HSE06 + SOC run on B8O [Cm, No. 8], conduction-band electrons finished: maximum PF/τ at room temperature = 12 ×10¹⁰ W/(m K² s), maximum PF/τ at 600 K = 26 ×10¹⁰ W/(m K² s), maximum PF/τ at 900 K = 37 ×10¹⁰ W/(m K² s)
r2SCAN + SOC run on vacancy-ordered double perovskite cesium hafnium iodide, p-type conduction finished: maximum PF/τ at room temperature = 19 ×10¹⁰ W/(m K² s), maximum PF/τ at 600 K = 45 ×10¹⁰ W/(m K² s), maximum PF/τ at 900 K = 57 ×10¹⁰ W/(m K² s)
r2SCAN + SOC run on InSiTe3 [P-31m], electrons (remark: The undoped crystal's own electrons and holes change the coefficient by 10 μV/K or more up to 10¹⁸ per cm³ at 600 K and up to 10¹⁹ at 900 K, and the second set's often at heavier doping and lower temperature too. Those values hang on the gap, and on giving electrons and holes the same relaxation time. r2SCAN usually makes a gap too narrow. HSE06 gives these bands a gap of 0.81 eV) finished: maximum PF/τ at room temperature = 8.2 ×10¹⁰ W/(m K² s), maximum PF/τ at 600 K = 26 ×10¹⁰ W/(m K² s), maximum PF/τ at 900 K = 44 ×10¹⁰ W/(m K² s)
r2SCAN + SOC run on Ca5Si2N6 [C2/m], holes finished: maximum PF/τ at room temperature = 10 ×10¹⁰ W/(m K² s), maximum PF/τ at 600 K = 18 ×10¹⁰ W/(m K² s), maximum PF/τ at 900 K = 20 ×10¹⁰ W/(m K² s)
HSE06 + SOC run on olivine-type LiScSiO4, p-type conduction finished: maximum PF/τ at room temperature = 21 ×10¹⁰ W/(m K² s), maximum PF/τ at 600 K = 29 ×10¹⁰ W/(m K² s), maximum PF/τ at 900 K = 32 ×10¹⁰ W/(m K² s)
HSE06 + SOC run on TaRhGe [Pnma, No. 62], p-type conduction finished: maximum PF/τ at room temperature = 3.0 ×10¹⁰ W/(m K² s), maximum PF/τ at 600 K = 4.2 ×10¹⁰ W/(m K² s), maximum PF/τ at 900 K = 4.3 ×10¹⁰ W/(m K² s)
HSE06 + SOC run on VFeRuAl [F-43m, No. 216], conduction-band electrons finished: maximum PF/τ at room temperature = 7.3 ×10¹⁰ W/(m K² s), maximum PF/τ at 600 K = 20 ×10¹⁰ W/(m K² s), maximum PF/τ at 900 K = 34 ×10¹⁰ W/(m K² s)
r2SCAN + SOC run on Cu2MgSiSe2S2 [C2, No. 5], p-type conduction finished: maximum PF/τ at room temperature = 20 ×10¹⁰ W/(m K² s), maximum PF/τ at 600 K = 50 ×10¹⁰ W/(m K² s), maximum PF/τ at 900 K = 67 ×10¹⁰ W/(m K² s)
HSE06 + SOC run on K2ZrGe2O7 [C2/c, No. 15], conduction-band electrons finished: highest power factor normalised by the relaxation time at room temperature with a Seebeck coefficient of magnitude no less than 100 microvolts per K = 2.9 ×10¹⁰ W/(m K² s), highest power factor normalised by the relaxation time at 600 K with a Seebeck coefficient of magnitude no less than 100 microvolts per K = 7.8 ×10¹⁰ W/(m K² s), highest power factor normalised by the relaxation time at 900 K with a Seebeck coefficient of magnitude no less than 100 microvolts per K = 15 ×10¹⁰ W/(m K² s)
r2SCAN + SOC run on BaLa2MgO5 [Immm, No. 71], conduction-band electrons finished: maximum PF/τ at room temperature = 4.7 ×10¹⁰ W/(m K² s), maximum PF/τ at 600 K = 15 ×10¹⁰ W/(m K² s), maximum PF/τ at 900 K = 27 ×10¹⁰ W/(m K² s)
HSE06 + SOC run on Cu2ZnSnSeS3 [P1, No. 1], p-type conduction finished: maximum PF/τ at room temperature = 15 ×10¹⁰ W/(m K² s), maximum PF/τ at 600 K = 45 ×10¹⁰ W/(m K² s), maximum PF/τ at 900 K = 75 ×10¹⁰ W/(m K² s)
r2SCAN + SOC run on In2Sn2O7 [Fd-3m], holes (remark: The undoped crystal's own electrons and holes change the coefficient by 10 μV/K or more up to 10¹⁸ per cm³ at 900 K, and the second set's often at heavier doping and lower temperature too. Those values hang on the gap, and on giving electrons and holes the same relaxation time. r2SCAN usually makes a gap too narrow. HSE06 gives these bands a gap of 1.96 eV) finished: maximum PF/τ at room temperature = 20 ×10¹⁰ W/(m K² s), maximum PF/τ at 600 K = 46 ×10¹⁰ W/(m K² s), maximum PF/τ at 900 K = 61 ×10¹⁰ W/(m K² s)
r2SCAN + SOC run on potassium cuprate(III) [Cmcm, No. 63], p-type conduction (remark: The undoped crystal's own electrons and holes change the coefficient by 10 μV/K or more up to 10¹⁸ per cm³ at 900 K, and the second set's often at heavier doping and lower temperature too. Those values hang on the gap, and on giving electrons and holes the same relaxation time. r2SCAN usually makes a gap too narrow. HSE06 gives these bands a gap of 2.97 eV) finished: maximum PF/τ at room temperature = 21 ×10¹⁰ W/(m K² s), maximum PF/τ at 600 K = 37 ×10¹⁰ W/(m K² s), maximum PF/τ at 900 K = 46 ×10¹⁰ W/(m K² s)
HSE06 + SOC run on CaZnPb [P63mc, No. 186], conduction-band electrons finished: maximum PF/τ at room temperature = 8.3 ×10¹⁰ W/(m K² s), maximum PF/τ at 600 K = 27 ×10¹⁰ W/(m K² s), maximum PF/τ at 900 K = 51 ×10¹⁰ W/(m K² s)
r2SCAN + SOC run on Sr2(CN2)F2 [P-3m1, No. 164], p-type conduction (remark: The holes are so heavy that they may hop rather than move in bands, which the calculation assumes) finished: maximum PF/τ at room temperature = 11 ×10¹⁰ W/(m K² s), maximum PF/τ at 600 K = 12 ×10¹⁰ W/(m K² s), maximum PF/τ at 900 K = 11 ×10¹⁰ W/(m K² s)
r2SCAN + SOC run on Ag2HfTeO6 [R3, No. 146], conduction-band electrons finished: maximum PF/τ at room temperature = 2.5 ×10¹⁰ W/(m K² s), maximum PF/τ at 600 K = 6.9 ×10¹⁰ W/(m K² s), maximum PF/τ at 900 K = 12 ×10¹⁰ W/(m K² s)
r2SCAN + SOC run on NaMgBO3 [C2/c], holes finished: maximum PF/τ at room temperature = 12 ×10¹⁰ W/(m K² s), maximum PF/τ at 600 K = 32 ×10¹⁰ W/(m K² s), maximum PF/τ at 900 K = 47 ×10¹⁰ W/(m K² s)
r2SCAN + SOC run on SrAg2O4 [I41/a, No. 88], conduction-band electrons (remark: The undoped crystal's own electrons and holes change the coefficient by 10 μV/K or more up to 10¹⁸ per cm³ at 900 K, and the second set's often at heavier doping and lower temperature too. Those values hang on the gap, and on giving electrons and holes the same relaxation time. r2SCAN usually makes a gap too narrow. HSE06 gives these bands a gap of 2.47 eV) finished: maximum PF/τ at room temperature = 8.4 ×10¹⁰ W/(m K² s), maximum PF/τ at 600 K = 16 ×10¹⁰ W/(m K² s), maximum PF/τ at 900 K = 19 ×10¹⁰ W/(m K² s)
HSE06 + SOC run on sodalite-type Sr4Al6WO16 [I-43m, No. 217], conduction-band electrons finished: maximum PF/τ at room temperature = 3.0 ×10¹⁰ W/(m K² s), maximum PF/τ at 600 K = 8.5 ×10¹⁰ W/(m K² s), maximum PF/τ at 900 K = 14 ×10¹⁰ W/(m K² s)
HSE06 run on praseodymium bromide [P63/m, No. 176], conduction-band electrons finished: highest power factor normalised by the relaxation time at room temperature with a Seebeck coefficient of magnitude no less than 100 microvolts per K = 3.9 ×10¹⁰ W/(m K² s)
HSE06 + SOC run on La3ReO8 [Cmcm, No. 63], conduction-band electrons finished: maximum PF/τ at room temperature = 9.1 ×10¹⁰ W/(m K² s), maximum PF/τ at 600 K = 13 ×10¹⁰ W/(m K² s), maximum PF/τ at 900 K = 15 ×10¹⁰ W/(m K² s)
r2SCAN + SOC run on Ba2Nb2O7 [Cmc21], electrons finished: highest power factor normalised by the relaxation time at room temperature with a Seebeck coefficient of magnitude no less than 100 microvolts per K = 5.2 ×10¹⁰ W/(m K² s)
r2SCAN + SOC run on Sr3Y2O6 [I4/mmm], electrons finished: highest power factor normalised by the relaxation time at room temperature with a Seebeck coefficient of magnitude no less than 100 microvolts per K = 2.7 ×10¹⁰ W/(m K² s), highest power factor normalised by the relaxation time at 600 K with a Seebeck coefficient of magnitude no less than 100 microvolts per K = 7.5 ×10¹⁰ W/(m K² s), highest power factor normalised by the relaxation time at 900 K with a Seebeck coefficient of magnitude no less than 100 microvolts per K = 17 ×10¹⁰ W/(m K² s)
HSE06 + SOC run on CdSO4 [Cmcm], holes finished: maximum PF/τ at room temperature = 12 ×10¹⁰ W/(m K² s), maximum PF/τ at 600 K = 30 ×10¹⁰ W/(m K² s), maximum PF/τ at 900 K = 40 ×10¹⁰ W/(m K² s)
r2SCAN + SOC run on LaYZn2As2O2 [P4mm], holes (remark: The undoped crystal's own electrons and holes change the coefficient by 10 μV/K or more up to 10¹⁸ per cm³ at 900 K, and the second set's often at heavier doping and lower temperature too. Those values hang on the gap, and on giving electrons and holes the same relaxation time. r2SCAN usually makes a gap too narrow. HSE06 gives these bands a gap of 1.48 eV) finished: maximum PF/τ at room temperature = 14 ×10¹⁰ W/(m K² s), maximum PF/τ at 600 K = 38 ×10¹⁰ W/(m K² s), maximum PF/τ at 900 K = 62 ×10¹⁰ W/(m K² s)
HSE06 + SOC run on BaSr2Ti2O7 [I4/mmm], electrons finished: maximum PF/τ at room temperature = 9.3 ×10¹⁰ W/(m K² s), maximum PF/τ at 600 K = 21 ×10¹⁰ W/(m K² s), maximum PF/τ at 900 K = 31 ×10¹⁰ W/(m K² s)
HSE06 + SOC run on C6H5O3PSn [Cc], electrons finished: maximum PF/τ at room temperature = 14 ×10¹⁰ W/(m K² s), maximum PF/τ at 600 K = 20 ×10¹⁰ W/(m K² s), maximum PF/τ at 900 K = 19 ×10¹⁰ W/(m K² s)
r2SCAN + SOC run on IO2F [P212121], electrons finished: maximum PF/τ at room temperature = 4.8 ×10¹⁰ W/(m K² s), maximum PF/τ at 600 K = 13 ×10¹⁰ W/(m K² s), maximum PF/τ at 900 K = 23 ×10¹⁰ W/(m K² s)
HSE06 + SOC run on YWN3 [P21/m], electrons finished: maximum PF/τ at room temperature = 3.5 ×10¹⁰ W/(m K² s), maximum PF/τ at 600 K = 9.2 ×10¹⁰ W/(m K² s), maximum PF/τ at 900 K = 15 ×10¹⁰ W/(m K² s)
HSE06 + SOC run on thallium indium disulfide [R-3m, No. 166], conduction-band electrons finished: maximum PF/τ at room temperature = 15 ×10¹⁰ W/(m K² s), maximum PF/τ at 600 K = 39 ×10¹⁰ W/(m K² s), maximum PF/τ at 900 K = 62 ×10¹⁰ W/(m K² s)
HSE06 + SOC run on Ba2CdB6O12 [R-3], electrons finished: maximum PF/τ at room temperature = 3.1 ×10¹⁰ W/(m K² s), maximum PF/τ at 600 K = 8.5 ×10¹⁰ W/(m K² s), maximum PF/τ at 900 K = 15 ×10¹⁰ W/(m K² s)
HSE06 + SOC run on KAgSe [P4/nmm, No. 129], conduction-band electrons finished: maximum PF/τ at room temperature = 1.8 ×10¹⁰ W/(m K² s), maximum PF/τ at 600 K = 5.0 ×10¹⁰ W/(m K² s), maximum PF/τ at 900 K = 8.9 ×10¹⁰ W/(m K² s)